{"formula": "Pb2HfTiO6", "sg": "P4mm", "case": "Al substituting for Pb, 1 in 8", "xc": "optB88-vdW", "remark": "doubtful: the moment doesn't fit the electron count, so bands are partly filled on this k-mesh", "net spin moment of the cell [μB]": 0.700, "largest spin moment on one atom [μB]": 0.164}
{"formula": "Cd5STe4", "sg": "Cm", "case": "Sb substituting for Cd (site 4 of 5), 1 in 15", "xc": "DFT-PBEsol", "remark": "doubtful: the moment doesn't fit the electron count, so bands are partly filled on this k-mesh", "net spin moment of the cell [μB]": 0.778, "largest spin moment on one atom [μB]": 0.162}